Simulation summary

[transition-state theory on ωB97M-V//r2SCAN+rVV10] a-SiO2 (4.1 OH/nm²), reaction O-[C4H12NSi]* + MoCp2H2 → O-MoH(C5H5)2* + [C4H12NSi]H (MoCp2H2 = bis(cyclopentadienyl)dihydridomolybdenum) at a full inhibitor layer of bis(dimethylamino)dimethylsilane (bound by SiMe2(NMe2)2 + H* → SiC4H12N* + C2H7N; 2.1 per nm²), less one molecule per cell,, 1.45 nm² cell, gas at 10 Pa (remark: not checked against measurements; an unconfirmed saddle; one patch of a glass that a learned potential made; the reference layer relaxed to a lower form; the slab has a lower form; with estimated vibrations): log10(k/s⁻¹) from the adsorbed state at 250 °C = -17.1
[transition-state theory on HSE06-D3(BJ)//r2SCAN+rVV10] amorphous Si3N4 with 4.3 NH2 and 4.3 NH per nm², reaction N-[C3H7Cl2Si]* + Ru(EtCp)2 → N-Ru(EtCp)* + [C3H7Cl2Si]EtCp (Ru(EtCp)2 = bis(ethylcyclopentadienyl)ruthenium) at a full inhibitor layer of trichloro(propyl)silane (bound by Si(nPr)Cl3 + H* → SiC3H7Cl2* + HCl; 2.6 per nm²), less one molecule per cell,, 1.16 nm² cell, gas at 10 Pa (remark: not checked against measurements; a spectator ligand has slipped on or left its metal; from a constrained structure, not a true saddle; its edge-sharing tetrahedra may be unusually reactive; one patch of a glass that a learned potential made; the slab has a lower form; with estimated vibrations): log10(k/s⁻¹) from the adsorbed state at 250 °C = -24.8